DFT results

rock-salt SnSe [Fm-3m], started as Pmmn by r²SCAN+rVV10 → Voigt–Reuss–Hill shear modulus 33.23 GPa, modulus of elasticity (Hill average) 83.36 GPa, total energy with respect to the Cmcm structure 17.27 meV per atom, Hill-averaged Poisson ratio 0.255, polycrystalline P-wave velocity 4.056 km s⁻¹, S-wave velocity of the polycrystalline material 2.328 km s⁻¹; vs experiment: SnSe (Pnma): transverse speed of sound 1250 m/s (ultrasonic pulse echo); SnSe (α, Pnma): shear modulus 16 GPa, Young's modulus 39 GPa, Poisson's ratio 0.22, longitudinal speed of sound 2717 m/s